{"compound": "Sr2CeZrN4", "space_group": "P2/c", "system": "(2+2) SL", "method": "HSE", "remark": "doubtful", "effective mass of electrons [m₀]": 0.43}
{"compound": "SrEu2Bi2", "space_group": "P-3m1", "method": "HSE", "maximum local spin moment [μ_B]": 6.734}
{"compound": "Ta3FeNi", "space_group": "Cmmm", "system": "1 + 1 superlattice", "method": "GGA-PBEsol", "average volume per atom [Å³ per atom]": 14.9}
{"compound": "NbVFe", "space_group": "P4/mmm", "system": "(1+1) SL", "method": "GGA-PBEsol", "theoretical VBM–CBM gap [eV]": 0.00}
{"compound": "Mn10FeCo", "space_group": "Cmmm", "system": "(2+2) SL", "method": "GGA-PBEsol", "remark": "doubtful", "heat of formation [eV atom⁻¹]": -0.03}
{"compound": "ordered GaSe0.5S0.5", "space_group": "P63mc", "method": "GLLB-SC", "remark": "doubtful", "effective mass of electrons [m₀]": 0.50}
{"compound": "Ta2MoWN2", "space_group": "P4mm", "system": "(1+1) SL", "method": "GGA-PBEsol", "density of electronic states g(E) within roughly 0.4 eV on either side of the Fermi level [states/eV per atom]": 0.272}
{"compound": "YNi2Ge2", "space_group": "P4/nmm", "method": "DFT-LDA", "density of electronic states g(E) within roughly 0.4 eV on either side of the Fermi level [states/eV per atom]": 0.557}
{"compound": "MnNi2Pd2Cu3", "space_group": "P4/mmm", "system": "(2+2) SL", "method": "GGA-PBEsol", "remark": "not the ground state", "density of electronic states g(E) within roughly 0.4 eV on either side of the Fermi level [states/eV per atom]": 0.940, "spin polarization near EF [%]": 5.02, "maximum local spin moment [μ_B]": 3.365, "E_MCA (positive: easy axis, negative: easy plane) [meV/atom]": 0.012, "magnetocrystalline anisotropy energy density (positive for an easy axis) [MJ/m³]": 0.159, "orbital magnetic moment of the most magnetic element [μ_B]": 0.014}
{"compound": "MoWPt2Pd2", "space_group": "Pmm2", "system": "2 + 2 superlattice", "method": "r²SCAN", "average volume per atom [Å³ per atom]": 15.0}
{"compound": "CePtSi", "space_group": "I41md", "method": "PET-OMat-S (machine-learned potential)", "heat of formation [eV atom⁻¹]": -1.10}
{"compound": "Li2MnBr2Cl2", "space_group": "Cmmm", "system": "1 + 1 superlattice", "method": "WC", "maximum local spin moment [μ_B]": 4.312, "E_MCA (positive: easy axis, negative: easy plane) [meV/atom]": -0.072, "magnetocrystalline anisotropy energy density (positive for an easy axis) [MJ/m³]": -0.539, "orbital magnetic moment of the most magnetic element [μ_B]": 0.003}